DFT results

According to HSE06, GdBrF2 (P2_1/m, no. 11) has a calculated lowest direct bandgap of 5.36 eV and a calculated energy gap including spin-orbit interaction of 5.13 eV.
According to r2SCAN+rVV10, the (110) surface of Y3Au3Sb4 (I-43d, no. 220) (remark: about 0.4 eV less on a face of like energy) has a χ (semilocal DFT) of 4.20 eV and a semilocal ionization energy of 4.98 eV.
At the r²SCAN level, the (10-13) surface of DyMg2Cu9 (P6_3/mmc, no. 194) shows a surface energy γ of 1.53 J/m^2.
According to LDA, CaNiGa4 (Cmcm, no. 63) has a formation energy from the elements of -0.50 eV/atom.
At the HSE06 without dispersion (on r2SCAN+D4's structures) level, ZrOTe (P4/nmm, no. 129) (scheme: MBD-FI, parts: layers) shows an exfoliation energy per unit area from dispersion-uncorrected HSE06 of 0.7 meV Å⁻².
According to r²SCAN, HfNbB3 (Cmcm) has a V/N of 10.5 Å³ per atom.
At the r²SCAN level, HfTi2Al5 (I4/mmm, no. 139) shows a calculated density of 5.18 g/cc, an E_compound − E_competing phases of 16 meV per atom, an E_coh of 4.69 eV/atom and a density of states at the Fermi level of 0.53 per eV per atom.
According to r²SCAN, BaSrZnTeO6 (F-43m, no. 216) has a calculated E_gap of 1.83 eV.
According to HSE06, Bi2Sb2Te3Se3 (R3m, no. 160) has a calculated E_gap of 0.54 eV.
At the the study of a defect (r2SCAN+rVV10, along one configuration coordinate) level, P(S) in Cd5Se4S (P3m1, no. 156) shows a defect emission linewidth (FWHM) at T = 300 K of 0.26 eV and a defect electron-phonon coupling strength (Huang-Rhys S) of 10.2.
According to r2SCAN+rVV10, Ti4VSi3 (I4/mcm) has a calculated density of 4.65 g/cc, an E_compound − E_competing phases of 19 meV per atom, an E_coh of 5.68 eV/atom and a density of states at the Fermi level of 0.66 per eV per atom.
At the r²SCAN level, interstitial Cl in Pd5B (P21/c) shows a Cl binding energy (one added atom) of -2.73 eV, a ΔV on adding one Cl atom of 25.3 Å3 and a change in total magnetic moment of the cell on adding one Cl atom of 0.00 Bohr magnetons.
At the r²SCAN level, the (103) surface of ZrNiGe2 (P4/nmm, no. 129) shows a WF of 4.44 eV.
According to r²SCAN, sulvanite-type Cu3VTe4 has a calculated density of 6.06 g/cc, an E_compound − E_competing phases of -49 meV per atom and an E_coh of 3.48 eV/atom.
According to r²SCAN, Nd6P4Te (Cmcm) (remark: 4f moments left out; the magnetic order is undecided) has a magnetization M of 0.06 μB per atom.
At the r2SCAN+rVV10 level, the (110) surface of Nd3Au3Bi4 (I-43d, no. 220) (remark: about 0.3 eV less on a face of like energy; 4f levels left out) shows a χ (semilocal DFT) of 4.00 eV and a semilocal ionization energy of 4.59 eV.
At the HSE06+MBD-FI (on r2SCAN+U+rVV10's structures) level, Ni-lizardite (Ni3Si2O5(OH)4) (scheme: MBD-FI, parts: layers) shows an exfoliation energy at the HSE06+MBD-FI level of 35.0 meV Å⁻².
At the HSE06 level, CdInSbTe (Pmn2_1, no. 31) shows a calculated lowest direct bandgap of 0.86 eV.
At the r²SCAN level, the (100) surface of ThCoC2 (Amm2, no. 38) (spin polarization neglected) shows a surface energy γ of 2.06 J/m^2.
At the r²SCAN level, the (110) surface of Sm5Zn4In (P4/mmm, no. 123) shows a WF of 3.41 eV.
At the r²SCAN level, Mn2ScO5 (Cmcm, no. 63) shows a shear modulus G of 72 GPa and a Young's modulus of 190 GPa.
At the r²SCAN level, the (114) surface of TiZn8Si7Sb16 (I-4, no. 82) shows a surface energy γ of 0.65 J/m^2.
According to r²SCAN, Ru5ZnGe4 (P4/mmm, no. 123) has a calculated density of 10.55 g/cc, an E_compound − E_competing phases of 42 meV per atom, an E_coh of 5.05 eV/atom and a density of states at the Fermi level of 0.33 per eV per atom.
At the r²SCAN level, ScAsO3 (R3m, no. 160) shows a high-frequency dielectric constant ε∞ (r2SCAN) of 3.75.